At the r2SCAN meta-GGA level, IrPtAl2 (P4/mmm) shows a mean Bader charge (Ir) of -2.33 e, a mean Bader charge (Pt) of -2.13 e and a mean Bader charge (Al) of 2.23 e.
According to r2SCAN meta-GGA, CoRh6Pt (C2/m) has a largest spin moment within a sphere of 2.24 μB.